Simulation summary

Compound & Symmetry & Functional & Modulus of the antimony nuclear quadrupole coupling e²Qq/h [MHz] & Highest ν_NQR(Sb) [MHz] \\
\hline
Sc6AlSb2 & P-62m, hexagonal & r2SCAN meta-GGA & 36.1 & 10.8 \\